Computed values

[HSE06 on r2SCAN geometries] a-In–Ga–Zn–O with cation ratio In:Ga:Zn = 1:1:4, Zn atom (bonded to 4 O at 1.95 to 2.04 Å), defect-free, quenched sample 3 (remark: such values missed their lab check; a learned potential made the glass): quadrupole coupling C_Q of ⁶⁷Zn = -17.8 MHz
[scalar-relativistic Hartree-Fock] Ne + Al system (two neutral atoms in free space), lowest electronic state found, relative to the separate atoms (remark: not checked against measurements): interaction energy (0.9 Å apart) = 52.41 eV, interaction energy (1 Å apart) = 31.25 eV, interaction energy (1.1 Å apart) = 19.03 eV, interaction energy (1.2 Å apart) = 11.91 eV, interaction energy (1.3 Å apart) = 7.718 eV, interaction energy (1.4 Å apart) = 5.205 eV